DFT results

Formula  Symmetry  Functional  Result
RbPr(CO3)2  C2/c  r²SCAN shifted to the HSE06 gap  index of refraction at 589 nm for light polarized 22° from the c-axis 1.58; refractive index along the b axis at 589 nm 1.69; n (λ = 589 nm, E at 43° to a) 1.70
cubic VMg6O8  Fm-3m, no. 225  r²SCAN+U  electron effective mass m* 3.70 m0
tetragonal Ru2NbLa  P4/mmm, no. 123  r²SCAN  unscreened Drude plasma energy 5.09 eV; smallest principal value of unscreened ħω_p 4.50 eV; lowest bulk plasmon energy 11.71 eV; solar absorptance α_s (opaque) 39 %; fraction of daylight transmitted by a 10-nm-thick film 17 %; hyperbolic bandwidth 0.00 eV
W3Te2Se4  P3m1  r²SCAN shifted to the HSE06 gap with spin–orbit coupling  computed energy difference ΔE (absorption onset minus band gap) 0.54 eV; photon energy at which the direct absorption coefficient reaches 10 μm⁻¹ 1.85 eV; coefficient of direct absorption for 589 nm light 17 per μm; maximum theoretical PV efficiency for a 0.5-micrometer-thick absorber (direct absorption only) 17.4 %
cubic Ta3TiN4  Pm-3m, no. 221  r²SCAN  electron occupation of the 3d subshell per titanium atom 2.6; band center ε_3d − E_F of occupied Ti states -3.61 eV; electron occupation of the 5d subshell per tantalum atom 3.3; band center ε_5d − E_F of occupied Ta states -4.97 eV; electron occupation of the 2p subshell per nitrogen atom 4.2; band center ε_2p − E_F of occupied N states -6.75 eV
orthorhombic Bi3RhMn  Cmmm, no. 65  r²SCAN+rVV10  electron occupation of the 3d subshell per manganese atom 5.5; band center ε_3d − E_F of occupied Mn states -3.36 eV; electron occupation of the 4d subshell per rhodium atom 8.5; band center ε_4d − E_F of occupied Rh states -2.81 eV; electron occupation of the 6s subshell per bismuth atom 1.9; band center ε_6s − E_F of occupied Bi states -10.97 eV
Y7Pd3  P63mc  r²SCAN  magnetization 0.11 T; spin polarization at E_F 25 %
cubic IrCs3H6  Fm-3m, no. 225  r²SCAN  band gap pressure coefficient 42.6 meV/GPa; computed derivative of the band gap with respect to ln V -1.00 eV; computed derivative of the smallest direct gap with respect to ln V -1.00 eV; bulk modulus −V(∂P/∂V) 23.5 GPa